{"formula": "Ru(0001)-(2×2) with 0.25 ML of O in hcp sites", "case": "S atom (bonded to C, and to 2 Ru of the surface) of intact adsorbed COS, at a coverage of 0.99/nm²", "xc": "r2SCAN ΔSCF on r2SCAN+rVV10 geometries", "remark": "its lab check passed, but had no case like this; partly dissociated, with a bond stretched by over 18%; at best metastable, as a reacted form is lower", "sulfur 2p3/2 electron binding energy below the Fermi level after calibration against a single experimental peak [eV]": 161.99}
{"formula": "a-Al₂O₃ on monolayer MoS₂", "case": "mean line of the regular S atoms inside the monolayer MoS2 in a stack", "xc": "PBEsol ΔSCF on HSE06+D3(BJ) geometries", "remark": "one small model of the interface", "core-level S 2p3/2 binding energy (from the valence band maximum of monolayer MoS2, calibrated to one measured line) [eV]": 161.31}
{"formula": "pristine TiN (100) facet", "case": "S atom (bonded to H and C, and to Ti of the surface) of intact adsorbed MeSH, at a coverage of 0.86/nm²", "xc": "RPBE ΔSCF on r2SCAN+rVV10 geometries", "remark": "its lab check passed, but had no case like this", "sulfur 2p3/2 electron binding energy below the Fermi level after calibration against a single experimental peak [eV]": 164.28}
{"formula": "gaseous sulfur dioxide (SO2)", "case": "S atom (bonded to 2 O), isolated molecule", "xc": "HSE06 ΔSCF on r2SCAN+rVV10 geometries", "S 2p3/2 CEBE (vs. vacuum, calibrated to one measured line) [eV]": 174.97, "EB(S 2p3/2) − EB(S 2p3/2 of S bonded to 2 H in gas-phase H₂S) [eV]": 4.76}
{"formula": "clean CoSi₂(111) surface with Si–Co–Si trilayer termination", "case": "S atom (bonded to 2 O, and to Co of the surface) of intact adsorbed SO2, at a coverage of 0.91/nm²", "xc": "r2SCAN ΔSCF on r2SCAN+rVV10 geometries", "remark": "its lab check passed, but had no case like this", "sulfur 2p3/2 electron binding energy below the Fermi level after calibration against a single experimental peak [eV]": 164.94}
{"formula": "clean (100) facet of the cubic polymorph of TaN (distorted structure)", "case": "S atom (in F2S; bonded to 2 F, and to Ta of the surface) of reacted SF6 (split into F2S (on Ta) and 4 × F (on Ta)), at a coverage of 0.65/nm²", "xc": "RPBE ΔSCF on r2SCAN+rVV10 geometries", "remark": "its lab check passed, but had no case like this; the thin slab distorts; the surface is metastable, as it has a lower form; the slab is probably too thin, so it may be 0.4 eV off; other products may be lower", "sulfur 2p3/2 electron binding energy below the Fermi level after calibration against a single experimental peak [eV]": 165.31}
{"formula": "fluorinated monoclinic HfO2(-111), with 18.3 F per nm²", "case": "S atom (bonded to H and C, and to Hf of the surface) of intact adsorbed EtSH, coverage 0.76 per nm²", "xc": "PBEsol ΔSCF on r2SCAN+rVV10 geometries", "remark": "its lab check passed, but had no case like this; the surface is metastable, as it has a lower form; a bond of the surface opens", "binding energy Eb of the sulfur 2p3/2 level with respect to the vacuum level of the surface without adsorbates (calibrated to one measured line) [eV]": 169.78}
{"formula": "bare Si(100), with buckled dimers (p(2×2))", "case": "S atom (bonded to C, and to Si of the surface) of intact adsorbed COS, coverage 0.85 per nm²", "xc": "PBEsol ΔSCF on r2SCAN+rVV10 geometries", "remark": "its lab check passed, but had no case like this; partly dissociated, with a bond stretched by over 18%", "binding energy Eb of the sulfur 2p3/2 level with respect to the vacuum level of the surface without adsorbates (calibrated to one measured line) [eV]": 166.81}
{"formula": "SiO₂(101) (α-cristobalite, single SiOH: 4.9 nm⁻²)", "case": "S atom (in Cl2HHfS; bonded to H and Hf; accepting an H bond from O) of the adsorbed product of the step O-HfCl3* + H2S → O-HfCl2(SH)* + HCl (earlier: HfCl4 binds at O-H and loses Cl as HCl), at a coverage of 0.61/nm²", "xc": "PBEsol ΔSCF on r2SCAN+rVV10 geometries", "remark": "its lab check passed, but had no case like this; the product may have lower forms", "binding energy Eb of the sulfur 2p3/2 level with respect to the vacuum level of the surface without adsorbates (calibrated to one measured line) [eV]": 167.99}
{"formula": "Mo(110) with half a monolayer of O adsorbed at three-fold hollows in a (2×1) pattern", "case": "S atom (in C4H9S; bonded to C, and to 3 Mo of the surface) of reacted BuSH (split into C4H9S (on Mo) and H (on Mo)), at a coverage of 0.89/nm²", "xc": "r2SCAN ΔSCF on r2SCAN+rVV10 geometries", "remark": "its lab check passed, but had no case like this; other products may be lower", "sulfur 2p3/2 electron binding energy below the Fermi level after calibration against a single experimental peak [eV]": 162.26}
{"formula": "hydroxyl-terminated α-Al₂O₃(0001) at a bridging OH coverage of 15.3 nm⁻²", "case": "S atom (bonded to O of the surface; accepting 2 H bonds from O) of adsorbed atomic S, at a coverage of 0.73/nm²", "xc": "r2SCAN ΔSCF on r2SCAN+rVV10 geometries", "remark": "its lab check passed, but had no case like this; less sure, as electrons probably drifted into a level that the hole pulls down", "binding energy Eb of the sulfur 2p3/2 level with respect to the vacuum level of the surface without adsorbates (calibrated to one measured line) [eV]": 166.22}
{"formula": "bare Ir(111)", "case": "S atom (bonded to H and C, and to Ir of the surface) of intact adsorbed BuSH, coverage 0.98 per nm²", "xc": "PBEsol ΔSCF on r2SCAN+rVV10 geometries", "remark": "its lab check passed, but had no case like this", "sulfur 2p3/2 electron binding energy below the Fermi level after calibration against a single experimental peak [eV]": 163.55}
{"formula": "clean Rh(111)", "case": "S atom (bonded to 4 F, and to 2 Rh of the surface) of intact adsorbed SF4, at a coverage of 1.01/nm²", "xc": "r2SCAN ΔSCF on r2SCAN+rVV10 geometries", "remark": "its lab check passed, but had no case like this", "sulfur 2p3/2 electron binding energy below the Fermi level after calibration against a single experimental peak [eV]": 166.80}